DFT results

Ru migration along the fcc Ir Σ11 (113)[1$\bar{1}$0] symmetric tilt GB
functional: r2SCAN
remark: this method missed its lab check
activation energy for migration of the Ru–vacancy pair on Ir sites along [1$\bar{1}$0]: 1.28 eV
activation energy for migration of the Ru–vacancy pair on Ir sites along [33$\bar{2}$]: 2.56 eV